First-principles data

pristine Al(111), surface Al atom (bonded to 8 Al, and to F of the adsorbate; 0.1 Å above the adsorbate-free surface's top heavy atom) beside the adsorbed product of the step WF5* → WF4* + F* (earlier: WF6 dissociates at its bond to F), surface coverage 0.91 nm⁻²
functional: RPBE ΔSCF on r2SCAN+rVV10 geometries
remark: its lab check passed, but had no case like this; not fully relaxed in its magnetic state; may be in another magnetic state; the product may have lower forms
BE(Al 2p3/2) relative to the Fermi edge with single-line experimental calibration: 73.09 eV
binding energy offset of the aluminum 2p3/2 photoemission peak from the substrate's own peak: 0.44 eV

pristine α-Al2O3(0001), surface Al atom (bonded to 3 O, and to N of the adsorbate; 0.3 Å above the adsorbate-free surface's top heavy atom; one of 2 alike) beside intact adsorbed Ta(NtBu)(NEt2)3, surface coverage 0.73 nm⁻²
functional: r2SCAN ΔSCF on r2SCAN+rVV10 geometries
remark: its lab check passed, but had no case like this; partly dissociated, with a bond stretched by over 18%; its calibration, in a metal, may not carry over
BE(Al 2p3/2) relative to E_vac of the surface prior to adsorption (single-line experimental calibration): 77.65 eV

clean (10-10)-oriented AlN surface, Al atom (in C4H10AlO; bonded to O and C, and to 2 N of the surface) of reacted AlMe2(OiPr) (split into C4H10AlO (on Al and N) and CH3 (on Al)), surface coverage 0.59 nm⁻²
functional: PBEsol ΔSCF on r2SCAN+rVV10 geometries
remark: its lab check passed, but had no case like this; its calibration, in a metal, may not carry over; other products may be lower
BE(Al 2p3/2) relative to E_vac of the surface prior to adsorption (single-line experimental calibration): 78.83 eV